Computed values

Al2Co2Ir2MnZr (space group P-4m2); r2SCAN; modulus of rigidity: 95.5 GPa; Young's modulus E: 246 GPa; Poisson ratio: 0.29; density: 10.5 g/cm³; bulk modulus: 195 GPa; universal anisotropy: 0.52
TlAgTe (space group Pnma, no. 62); r2SCAN+rVV10; modulus of rigidity: 11.8 GPa; Young's modulus E: 32.6 GPa; Poisson ratio: 0.38; density: 8.79 g/cm³; bulk modulus: 43.9 GPa; universal anisotropy: 1.2
lanthanum indate (space group P6$_{3}$/mmc, no. 194); r2SCAN; modulus of rigidity: 54.8 GPa; Young's modulus E: 145 GPa; Poisson ratio: 0.33; density: 6.38 g/cm³; bulk modulus: 141 GPa; universal anisotropy: 0.11
Ca$_{3}$SeS$_{2}$ (space group Immm, no. 71); r2SCAN; modulus of rigidity: 40.5 GPa; Young's modulus E: 98.6 GPa; Poisson ratio: 0.22; density: 3.02 g/cm³; bulk modulus: 57.9 GPa; universal anisotropy: 0.24
AgUVO$_{6}$ (space group P2$_{1}$/c, no. 14); r2SCAN; modulus of rigidity: 21.2 GPa; Young's modulus E: 54.7 GPa; Poisson ratio: 0.29; density: 6.23 g/cm³; bulk modulus: 18.9 GPa; universal anisotropy: 7.8
HoHg$_{3}$ (space group P6$_{3}$/mmc, no. 194); r2SCAN; modulus of rigidity: 18.6 GPa; Young's modulus E: 51.3 GPa; Poisson ratio: 0.38; density: 13.8 g/cm³; bulk modulus: 71.8 GPa; universal anisotropy: 0.56
Zn2MnWO6 (space group R3); r2SCAN+U; modulus of rigidity: 60.9 GPa; Young's modulus E: 160 GPa; Poisson ratio: 0.32; density: 6.98 g/cm³; bulk modulus: 145 GPa; universal anisotropy: 0.27
CoRuAlSi (space group Pmmm, no. 47); r2SCAN; modulus of rigidity: 136 GPa; Young's modulus E: 343 GPa; Poisson ratio: 0.26; density: 7.57 g/cm³; bulk modulus: 235 GPa; universal anisotropy: 0.03
C$_{2}$H$_{4}$K$_{2}$N$_{2}$O$_{5}$ (space group P2$_{1}$/c, no. 14); r2SCAN+rVV10; modulus of rigidity: 9.2 GPa; Young's modulus E: 24.5 GPa; Poisson ratio: 0.34; density: 2.08 g/cm³; bulk modulus: 24.1 GPa; universal anisotropy: 1.8
Y$_{2}$FeIr$_{4}$Ge$_{3}$ (space group P$\bar{4}$m2, no. 115); r2SCAN; modulus of rigidity: 54.7 GPa; Young's modulus E: 149 GPa; Poisson ratio: 0.36; density: 11.6 g/cm³; bulk modulus: 175 GPa; universal anisotropy: 0.17
La$_{3}$Ni$_{4}$P$_{4}$O$_{2}$ (space group I4/mmm, no. 139); r2SCAN; modulus of rigidity: 51.4 GPa; Young's modulus E: 133 GPa; Poisson ratio: 0.29; density: 6.31 g/cm³; bulk modulus: 100 GPa; universal anisotropy: 0.96
Y$_{2}$NiIr$_{2}$ (space group Immm, no. 71); r2SCAN; modulus of rigidity: 42.1 GPa; Young's modulus E: 115 GPa; Poisson ratio: 0.37; density: 10.8 g/cm³; bulk modulus: 144 GPa; universal anisotropy: 0.96